r²SCAN predicts that a substitutional indium impurity at the silicon site (InSi) (site 4 of 7) in MoSi7C8 (space group P3m1, trigonal) (doped with 4.76% indium) has a lattice constant a of 3.109 Å, a lattice constant c of 20.77 Å, a mean distance from the doped site to its 4 nearest neighbours of 2.148 Å and a change in volume per atom of 2.102 %.
MACE-MPA-0 (machine-learned potential) predicts that TiWO4 (space group P21, monoclinic) (remark: without LO-TO splitting) has a highest zone-center phonon of 583 cm-1.
GGA-PBEsol predicts that a substitutional copper impurity at the cadmium site (CuCd) (site 3 of 6) in ZnCd6STe6 (space group P1, triclinic) (1/12 substitution) has a theoretical widest gap near the Fermi level of 0.496 eV and a theoretical gap between filled and empty levels of 0.000 eV.
GGA-PBEsol gives SnZrS2Se2 (space group Cm, monoclinic) a density of states within about 0.4 eV of the Fermi level of 0.146 states/eV per atom.
r2SCAN+rVV10 gives BiCaBa (space group P4/nmm, tetragonal) a density of states within about 0.4 eV of the Fermi level of 1.131 states/eV per atom.
PBEsol+SOC gives β-erbium pyrosilicate a magnetic moment of 0.52 μB/atom.
HSE12 gives the (110) surface of LaPd2GeSb (space group P4/nmm) (6.7 Å film) a density of states within about 0.2 eV of the Fermi level of 0.545 states/eV per atom.
r²SCAN gives W5Ta3 (space group Im-3m, cubic) an energy of mixing from W and Ta in the Im-3m structure of -102.2 meV/atom, a Poisson's ratio (Hill average) of 0.341, a longitudinal speed of sound in a polycrystal of 4.697 km/s, a transverse speed of sound in a polycrystal of 2.308 km/s and an elastic Debye temperature of 303.0 K.
HISS predicts that a substitutional tellurium impurity at the selenium site (TeSe) in a sheet of AgScP2Se6 (1/18 substitution) has a theoretical widest gap near the Fermi level of 2.905 eV and a theoretical gap between filled and empty levels of 2.905 eV.
GGA-PBEsol gives a substitutional manganese impurity at the copper site (MnCu) in AlCuRh2 (space group Fm-3m, cubic) (1/8 substitution) a substitution energy of -0.71 eV.
B3LYP predicts that CdAg2SiS4 (space group Pmn21, orthorhombic) has a bulk modulus of 51 GPa.
optB88-vdW gives the neutral potassium vacancy (VK) (7-fold site) in CuK2Br3 (space group Pnma, orthorhombic) (48-atom host supercell) a theoretical widest gap near the Fermi level of 2.494 eV and a theoretical gap between filled and empty levels of 0.000 eV.
HSE gives Sc2La2N2O3 (space group Cm, monoclinic) a formation energy of -2.56 eV/atom.
r2SCAN+SOC gives Mg substituting for Ti in TiNb4WC4 (space group P-1) (1 in 4) a density of states within about 0.4 eV of the Fermi level of 0.354 states/eV per atom.
HSE predicts that a thin (100)-oriented layer of gadolinium orthovanadate (GdVO4) (thickness of about 7 Å, with substitution of the outermost O by Se) has a theoretical band gap of 1.76 eV.
TM gives Ta substituting for Sb (6-fold site) in Sb4Te3 (space group R-3m) (1 in 16) a net spin moment of the cell of 1.996 μB and a largest spin moment on one atom of 0.974 μB.
GGA-PBEsol gives Ag2YBa (space group P4/mmm, tetragonal) a formation energy of -0.26 eV/atom.
MS-B86bl predicts that a thin (11-20)-oriented layer of PtY2Te (approximately 12 Å thick, indexed in the unit cell of the ordered structure) has a work function of 3.17 eV.
GGA-PBEsol predicts that K2NH5 (space group Cm, monoclinic) has a mean distance from K to its 10 nearest neighbours of 2.849 Å.
SOGGA gives a neutral hafnium-on-cobalt antisite (HfCo) in CoHfP (space group Pnma, orthorhombic) (pure-element reservoirs, 24-atom supercell) (remark: doubtful: it includes the strain energy of another functional's geometry) a formation energy of 2.81 eV.
HSE gives a neutral silicon-on-germanium antisite (SiGe) in GeSi8C (space group Cm, monoclinic) (60-atom host supercell) a theoretical widest gap near the Fermi level of 0.317 eV and a theoretical gap between filled and empty levels of 0.317 eV.
r²SCAN predicts that the (001) facet of Mo2WO6 (space group P42/mnm, tetragonal) (film thickness 12.1 Å) has a density of states within about 0.2 eV of the Fermi level of 0.363 states/eV per atom.
r2SCAN+rVV10 gives a substitutional silicon impurity at the tungsten site (SiW) in strontium tungsten oxide (SrWO4) (space group C2/c, monoclinic) (1/4 substitution) a net spin moment of the cell of 2 μB and a largest spin moment on one atom of 0.481 μB.
GGA-PBEsol predicts that the (100) surface of Hf3RhCo2 (space group Cmmm) (9.0 Å film) has a density of states within about 0.2 eV of the Fermi level of 0.698 states/eV per atom.
GGA-PBEsol predicts that a neutral zinc-on-mercury antisite (ZnHg) (site 1 of 2) in Zn2Hg2MgTe5 (space group Cm, monoclinic) (pure-element reservoirs, 30-atom supercell) has a formation energy of -0.55 eV.
TM predicts that AlInGe2O7 (space group Imma) (remark: doubtful: the cell and its end members may not have kept one structure) has an energy of mixing from In2Ge2O7 and Al2Ge2O7 in the Fd-3m structure of -5.924 meV/atom.
HSE gives the (100) facet of SnNi6TeSe (space group I4mm, tetragonal) (film thickness 3.7 Å) a density of states within about 0.2 eV of the Fermi level of 0.433 states/eV per atom.
r2SCAN+rVV10 predicts that a neutral interstitial oxygen atom (O_i) in ZnPd6Co (space group P4/mmm, tetragonal) (32-atom host supercell) (remark: doubtful) has a net spin moment of the cell of 13.86 μB.
GGA-PBEsol predicts that KCsO (space group C2/m, monoclinic) (remark: doubtful) has a hole mass (harmonic mean over directions) of 4.194 m_e.
HSE gives a neutral selenium self-interstitial (Se_i) in Cd3Mg3S2Se4 (space group P3m1, trigonal) (pure-element reservoirs, 36-atom supercell) a formation energy of 1.52 eV.
r²SCAN gives Nb substituting for Mg in Mg2Si (space group Fm-3m) (2.5% Nb) (remark: doubtful: the moment doesn't fit the electron count, so bands are partly filled on this k-mesh) a theoretical gap between filled and empty levels of 0.000 eV.
HSE predicts that the (10-10) facet of InAu (space group P63/mmc, hexagonal) (film thickness 14.9 Å) has a work function of 3.86 eV.